Simulation summary

rhombohedral BaCeO3 (R-3c), (11-20) surface, 6.2 Å film; r²SCAN; average nearest-neighbour interatomic distance 2.240 Å; height difference between the highest and lowest nuclei in the film 5.005 Å; smallest interatomic separation 2.029 Å
(001)-oriented Y<sub>6</sub>CoCu<sub>5</sub> surface (Immm), 21.6 Å film; r²SCAN; average nearest-neighbour interatomic distance 2.881 Å; height difference between the highest and lowest nuclei in the film 19.43 Å; smallest interatomic separation 2.777 Å